An O vacancy in BaTiTeO$_{6}$ (space group Pnma, no. 62) was studied in the study of a defect in HSE06 (with r²SCAN's lattice and size correction), where its depth of the deepest anion vacancy level from the nearest band edge (HSE06) equals 1.72 eV and its HSE06 donor ionization energy equals 1.73 eV.

An O vacancy in anatase titanium dioxide was studied in a hydrogen-like model (on r²SCAN's band mass) (remark: a hydrogen-like estimate), where its depth of the deepest anion vacancy level from the nearest band edge (HSE06) equals 0.02 eV and its HSE06 donor ionization energy equals 0.00 eV.